Calculated properties

Q: What does DFT (LDA) give for a neutral Pd vacancy in Zr4RuPd in P4/mmm (24-atom cell, from the pure elements) (remark: doubtful: it includes the strain energy of another functional's geometry)?
A: The formation energy is 2.5 eV.

Q: What does DFT-r2SCAN give for La8AsSe4S3 in R-3m?
A: The lattice constant a is 8.521 Å and the lattice constant c is 21.03 Å.

Q: What does DFT-PBEsol give for the (101) surface of tetragonal Rh-Ni-Zn compound RhNi₂Zn₃ in P4/mmm (5.5 Å film)?
A: The work function is 4.7 eV.

Task: estimate the DFT (LDA) result for tetragonal Al1 Ga1 Se4 Te1 in I-4.
Answer: mean electron effective mass 0.21 electron masses

Q: What does DFT-r2SCAN give for orthorhombic Ca-Mg-Pt compound CaMg₅Pt₆ in Cmmm?
A: The formation energy is -0.9 eV per atom.

Q: What does DFT-PBEsol give for the (100) surface of HfTi4MoN6 in C2/m (4.5 Å film)?
A: The density of states within about 0.2 eV of the Fermi level is 0.567 states/eV per atom.

Q: What does DFT-PBEsol give for the (11-20) surface of rhombohedral C1 Hf2 Se1 in R3m (5.1 Å film)?
A: The work function is 3.7 eV.

Q: What does DFT-HSE06 give for orthorhombic Sr-Pt-Ga-Al compound Sr₂Pt₂GaAl in Ibam (remark: doubtful: it includes the strain energy of another functional's geometry)?
A: The formation energy is -0.9 eV per atom.

Q: What does DFT-HSE06 give for the (11-20) surface of MgPbSnSe3 in P3m1 (6.2 Å film)?
A: The mean distance to the nearest neighbour is 2.647 Å, the distance between the film's outermost nuclei is 4.407 Å and the shortest distance between two atoms is 2.487 Å.

Q: What does HSE12s give for the (100) surface of monoclinic manganese tin oxide Mn₂Sn₃O₈ in C2/m (10.0 Å film) (remark: doubtful: this k-mesh is coarse for a metal)?
A: The electron affinity is 3.2 eV.

Task: estimate the r²SCAN+rVV10 result for the (11-20) surface of rhombohedral C1 Hf1 S1 Zr1 in R3m (8.4 Å film).
Answer: surface energy 2.7 J/m²

Task: estimate the DFT-PBEsol result for the (010) surface of CsNa2H2F in Immm (6.9 Å film).
Answer: electron affinity 0.8 eV

Q: What does DFT-r2SCAN give for a Sc-for-Pb substitution in trigonal Ga3 Ge2 O14 Pb3 Sb1 in P321 (1 in 6)?
A: The computed widest gap near the Fermi level is 3.355 eV and the computed gap between filled and empty levels is 0.000 eV.

Q: What does DFT-PBEsol give for tetragonal La-Rh-Sn compound LaRhSn₃ in I4mm?
A: The formation energy is -0.7 eV per atom.

Task: estimate the DFT-r2SCAN result for a Zn-for-B substitution in rhombohedral B2 O6 Pb1 Ra1 in R-3 (1 in 8).
Answer: net spin moment of the cell 1 μB and largest spin moment on one atom 0.204 μB

Q: What does DFT-HSE06 give for the (001) surface of orthorhombic Ge1 La3 S2 in Immm (12.5 Å film) (remark: doubtful: it includes the strain energy of another functional's geometry)?
A: The surface energy is 0.8 J/m².

Task: estimate the DFT-HSE06 result for the (10-10) surface of hexagonal Laves phase YRu₂ (4.5 Å film) (remark: doubtful: it includes the strain energy of another functional's geometry).
Answer: surface energy 1.9 J/m²

Q: What does PBEsol+DMFT give for monoclinic F4 H4 O2 Rb1 V1 in C2/c?
A: The largest lasting moment of a d shell in the paramagnet is 1.972 μB and the largest instantaneous moment of a d shell is 2.104 μB.

Task: estimate the DFT-PBEsol result for the neutral vanadium vacancy in cubic silver thallium vanadium fluoride AgTlVF₆ in F-43m (36-atom cell, from the pure elements).
Answer: formation energy 7.3 eV

Task: estimate the AM05 result for an Al-for-Zn substitution (site 3 of 3) in trigonal cadmium mercury zinc sulfide CdHg₄Zn₃S₈ in P3m1 (1 in 9) (remark: doubtful: it includes the strain energy of another functional's geometry).
Answer: substitution energy 0.1 eV

Q: What does HSEsol give for the (11-20) surface of rhombohedral Al2 In3 P3 Sb2 in R3m (8.4 Å film)?
A: The computed smallest direct gap is 1.828 eV.

Q: What does rev-vdW-DF2 give for the (010) surface of orthorhombic Ba-Sr-Pd compound Ba₂SrPd in Immm (12.1 Å film)?
A: The density of states within about 0.2 eV of the Fermi level is 0.834 states/eV per atom.

Q: What does DFT-HSE06 give for Bi2Ti4O11 in P-1?
A: The lattice constant a is 14.71 Å, the lattice constant b is 3.760 Å and the lattice constant c is 10.15 Å.

Q: What does r²SCAN+rVV10 give for the (100) surface of rammelsbergite (NiAs₂) (7.1 Å film) (remark: doubtful: it includes the strain energy of another functional's geometry)?
A: The surface energy is 1.6 J/m².